{"formula": "CsNaHgTe2", "sg": "I-4m2", "case": "neutral Na-on-Hg antisite, 45-atom cell, from the pure elements", "xc": "SevenNet-0 (machine-learned potential)", "formation energy [eV]": -1.0}
{"formula": "trigonal Cd₃S₄Zn", "sg": "P3m1", "case": "Cl substitutional on S (site 5 of 8), 1 out of 24", "xc": "DFT-HSE06", "calculated widest gap near the Fermi level [eV]": 1.862, "calculated gap between filled and empty levels [eV]": 0.000}
{"formula": "Ta", "sg": "P63/mmc", "case": "(0001) surface, 5.0 Å film", "xc": "r2SCAN+D3(BJ)+SOC", "calculated band gap [eV]": 0.0, "experimental value": "bulk Ta (phase not stated): band gap = 0 eV (a metal, no gap)"}
{"formula": "monoclinic As₄Ga₃In₃Sb₂", "sg": "Pm", "case": "Se substitutional on As (site 4 of 4), 1 out of 8", "xc": "r2SCAN-L", "remark": "doubtful", "substitution energy [eV]": 0.0}
{"formula": "rhombohedral Ca₄Pt₃", "sg": "R3̄m", "case": "neutral Pt self-interstitial, periodic cell with 28 atoms", "xc": "DFT-PBEsol", "density of states within about 0.4 eV of the Fermi level [states/eV per atom]": 0.316}
{"formula": "rhombohedral CsRb₃S₈Sc₄", "sg": "R3m", "xc": "r2SCAN+rVV10", "energy of mixing from CsScS2 and RbScS2 in the R3m structure [meV/atom]": 4.458}
{"formula": "24R-SiC", "sg": "R3m", "case": "F substituting for C (site 1 of 8), 12.5% F", "xc": "DFT-r2SCAN", "remark": "doubtful: a label or description may not fit the structure that was computed", "mean distance from the doped site to its 4 nearest neighbours [Å]": 2.507}
{"formula": "tetragonal AgPt₂Sc", "sg": "I4/mmm", "case": "Zr substitutional on Sc, 1 out of 8", "xc": "DFT-PBEsol", "density of states within about 0.4 eV of the Fermi level [states/eV per atom]": 0.361}
{"formula": "monoclinic C₇Hf₈NZr₂", "sg": "Pm", "case": "middle one of the dopant pairs", "xc": "DFT-r2SCAN", "shortest distance between the two N atoms [Å]": 4.603}
{"formula": "hexagonal BO₃SbSr₃", "sg": "P6₃/mmc", "case": "P substitutional on Sb, 1 out of 6", "xc": "WC", "remark": "doubtful: it includes the strain energy of another functional's geometry", "substitution energy [eV]": 0.1}
{"formula": "monoclinic Mo₂S₃Se", "sg": "Pm", "xc": "rev-vdW-DF2", "volume [Å³/atom]": 18}
{"formula": "triclinic CuF₆Ge", "sg": "P1̄", "case": "neutral Cu antisite on the Ge site, periodic cell with 32 atoms", "xc": "SOGGA11", "remark": "doubtful", "net spin moment of the cell [μB]": 3, "largest spin moment on one atom [μB]": 0.868}
{"formula": "tetragonal MnRhZr₂", "sg": "P4/mmm", "xc": "DFT-PBEsol", "remark": "doubtful", "density of states within about 0.2 eV of the Fermi level [states/eV per atom]": 0.264}
{"formula": "Ba₂FeO₆W double perovskite", "sg": "Fm3̄m", "case": "Cu substitutional on Fe, 1 out of 4", "xc": "DFT-PBEsol", "substitution energy [eV]": 1.1}
{"formula": "monoclinic Al₃As₆In₄Sb", "sg": "Cm", "case": "Pb substitutional on In (site 1 of 4), 1 out of 12", "xc": "DFT-r2SCAN", "remark": "doubtful", "net spin moment of the cell [μB]": 0.250, "largest spin moment on one atom [μB]": 0.035}
{"formula": "rhombohedral OSc", "sg": "R3̄m", "xc": "r2SCAN+D3(BJ)-ATM", "formation energy [eV/atom]": -3.2}